DFT results

We ran BEEF-vdW on rev-vdW-DF2 geometries on an ordered monolayer of the phosphonic acid C6H7O3P (R-PO(OH)2 → RPO3* + H2, R = phenyl) on bare (111)-oriented nickel surface (remark: this kind of calculation missed its lab check) and found that its optimal packing density among 3.21, 3.85 and 4.81 (lowest energy per molecule) is 3.85 molecules/nm².
When the reaction OMe* → O* + CH3* (ligand's decomposition on a metal; following MeOH → OMe* + H) on bare Ir(111) facet (1.02 nm² supercell) is calculated with r2SCAN+rVV10, the zero-point correction to the activation barrier, from the start of the path is -0.10 eV and the zero-point correction to ΔE_rxn is -0.05 eV.